SrFe4Si2P2 (P4/nmm)
functional: r2SCAN meta-GGA
formation energy: -0.53 eV per atom

Pt3Sb (Pm-3m)
functional: r2SCAN meta-GGA
formation energy: -0.09 eV per atom

SiP2N4S (Pc)
functional: r2SCAN+rVV10
formation energy: -0.63 eV per atom

CuFeYGe2 (P2_1/m), double counting: fixed, bands: r2scan, kelvin: 600
functional: r2SCAN+DMFT at 600 K with a fixed double counting
magnetic ions' share of the states at the poorer edge of the gap by DMFT, taken as 0 if there is no gap or a wide band sets it: 0.00 %

Ti3AlN5 (Cm)
functional: r2SCAN meta-GGA
formation energy: -1.56 eV per atom

Fe10Ni7O24 (C2/m)
functional: r2SCAN meta-GGA
formation energy: -1.46 eV per atom

Ag2ZnSnS3 (Pm)
functional: r2SCAN+rVV10
energy above competing phases: 43 meV/atom
cohesive energy: 3.42 eV/atom
states at Fermi level: 0.15 per eV per atom

V3SrSb4 (Fmmm)
functional: DFT (PBEsol)
bulk modulus: 72 GPa

LaPd2VO6 (P-1)
functional: r2SCAN meta-GGA
volume: 14.3 Å³ per atom

MnMgN2 (Pna2_1), without spin polarization
functional: r2SCAN meta-GGA
density: 4.00 g/cm³
cohesive energy: 4.12 eV/atom
states at Fermi level: 0.521 per eV per atom

WZrO5 (P2_1/c)
functional: r2SCAN meta-GGA
theoretical least direct gap: 3.94 eV

Ga6Se (R-3m)
functional: r2SCAN meta-GGA
net magnetic moment: 0.00 μB per atom

K4FeTe3 (C2/c)
functional: r2SCAN meta-GGA
remark: the magnetic order is undecided
net magnetic moment: 0.10 μB per atom

Zn3CuMg (P1)
functional: r2SCAN meta-GGA
volume: 14.6 Å³ per atom

In3SbS4 (Pnma)
functional: r2SCAN+rVV10
formation energy: -0.64 eV per atom

MgPtSn2 (Cmcm)
functional: r2SCAN meta-GGA
formation energy: -0.41 eV per atom

Be4CaBaP4 (Cmmm)
functional: r2SCAN meta-GGA
net magnetic moment: 0.00 μB per atom

Mn4Ir2PtGa (Imm2), (112) surface
functional: r2SCAN meta-GGA
surface energy: 1.85 J/m²

GaMgLaTe4 (I-4)
functional: r2SCAN meta-GGA
electronic permittivity by r2SCAN: 9.10

IrZrPtS5 (Pm)
functional: r2SCAN+rVV10
net magnetic moment: 0.00 μB per atom

Y2Rh3AuHg2 (P-4m2)
functional: r2SCAN+rVV10
density: 12.27 g/cm³
energy above competing phases: 46 meV/atom
cohesive energy: 4.49 eV/atom
states at Fermi level: 0.33 per eV per atom

PtV2Te3 (C2/m)
functional: r2SCAN+rVV10
volume: 25.0 Å³ per atom

TiNi2Te3 (P2_1/m)
functional: r2SCAN+rVV10
volume: 22.6 Å³ per atom

Mo2TaC2 (R-3m)
functional: r2SCAN meta-GGA
shear modulus: 113.3 GPa
Young's modulus: 302 GPa